Computed values

| Compound | Symmetry | Case | Method | ΔEf without atomic relaxation [eV] | Change in total magnetic moment [μ_B] |
|---|---|---|---|---|---|
| Gd₆WO₁₂ | R-3 | neutral Gd vacancy, Gd-rich limit | r2SCAN | 14.86 | 6 |
| V₂NiRh₅ | I4/mmm | neutral vanadium vacancy, V-rich limit | r2SCAN | 2.96 | -1.2 |